First-principles data

silver(I,III) oxide, (101) surface slab, around 8 angstroms thick, outermost oxygen swapped out for nitrogen; GGA-PBEsol; density of states within about 0.2 eV of the Fermi energy 0.421 states/eV per atom
MgAl5, (010) surface slab, ≈7-Å-thick layer, film plane {110} in the underlying cubic frame, outermost Al exchanged for Zn; GGA-PBEsol (remark: doubtful); density of states within about 0.2 eV of the Fermi energy 0.282 states/eV per atom
Au2Cu(0001) surface (space group P-3m1), 6.6-Å-thick slab; GGA-PBEsol (remark: doubtful: the k-mesh, or the interpolation on it, may be too coarse); density of states within about 0.2 eV of the Fermi energy 0.312 states/eV per atom
silver(110) surface, 4.2-Å-thick slab; GGA-PBE (remark: doubtful); density of states within about 0.2 eV of the Fermi energy 0.314 states/eV per atom
TiNb3C2N2 (space group P-6m2), (11-20) surface, 4.6 Å film; WC; density of states within about 0.2 eV of the Fermi energy 0.822 states/eV per atom
Ti2Ni2GeSi (space group Pmn21), (100) surface, 7.3 Å film; GGA-PBE; density of states within about 0.2 eV of the Fermi energy 0.961 states/eV per atom
Ru2PtNi(010) surface (space group Cm), 6.6-Å-thick slab; r²SCAN; density of states within about 0.2 eV of the Fermi energy 1.589 states/eV per atom
Ga3Sn(010) surface (space group Cm), 10.5-Å-thick slab; GGA-PBE; density of states within about 0.2 eV of the Fermi energy 0.245 states/eV per atom
TiNbSi4(110) surface (space group F222), 4.1-Å-thick slab; r²SCAN (remark: doubtful); density of states within about 0.2 eV of the Fermi energy 0.520 states/eV per atom
Pt2Al3 (space group P-3m1); GGA-PBEsol; density of states within about 0.2 eV of the Fermi energy 0.176 states/eV per atom
WCrSi4(100) surface (space group C2/m), 3.8-Å-thick slab; GGA-PBE (remark: doubtful); density of states within about 0.2 eV of the Fermi energy 1.294 states/eV per atom
ordered Ta0.5Nb0.5Ru(110) surface (space group P4/mmm), 8.7-Å-thick slab; r²SCAN; density of states within about 0.2 eV of the Fermi energy 0.881 states/eV per atom
nickel monosilicide(010) surface (space group Pmmn), 6.5-Å-thick slab; GGA-PBEsol; density of states within about 0.2 eV of the Fermi energy 0.369 states/eV per atom
Cr2CN (space group P-3m1); r²SCAN; density of states within about 0.2 eV of the Fermi energy 0.637 states/eV per atom; spin polarisation near the Fermi level 54.37 %; largest single-site spin moment (m_max) 2.272 Bohr magnetons
MnFeNi2(100) surface (space group I-4m2), 7.1-Å-thick slab; GGA-PBE; density of states within about 0.2 eV of the Fermi energy 1.008 states/eV per atom; spin polarisation near the Fermi level -49.97 %; largest single-site spin moment (m_max) 3.846 Bohr magnetons
V2CO(11-20) surface (space group R-3m), 4.4-Å-thick slab; GGA-PBE; density of states within about 0.2 eV of the Fermi energy 0.846 states/eV per atom
TiNbRu4Al2(10-10) surface (space group R-3m), 6.2-Å-thick slab; GGA-PBE; density of states within about 0.2 eV of the Fermi energy 0.662 states/eV per atom
Pt2Mo-type VNi2(110) surface, 10.2-Å-thick slab; LDA; density of states within about 0.2 eV of the Fermi energy 0.875 states/eV per atom
ordered Hf0.5Ti0.5Si(100) surface (space group Pmn21), 7.4-Å-thick slab; GGA-PBE; density of states within about 0.2 eV of the Fermi energy 0.588 states/eV per atom
Ti6CN5(100) surface (space group C2/m), 13.6-Å-thick slab; GGA-PBEsol; density of states within about 0.2 eV of the Fermi energy 0.394 states/eV per atom
PtTe(10-10) surface (space group P63/mmc), 14.6-Å-thick slab; GGA-PBEsol; density of states within about 0.2 eV of the Fermi energy 0.545 states/eV per atom
RuCuAl4 (space group R-3m), (11-20) surface, 4.1 Å film; r²SCAN; density of states within about 0.2 eV of the Fermi energy 0.693 states/eV per atom
Ca2AgGa(010) surface (space group Amm2), 4.1-Å-thick slab; GGA-PBE; density of states within about 0.2 eV of the Fermi energy 0.746 states/eV per atom
Au3In(100) surface (space group I4/mmm), 4.1-Å-thick slab; PBE+D3(BJ) (remark: doubtful); density of states within about 0.2 eV of the Fermi energy 0.264 states/eV per atom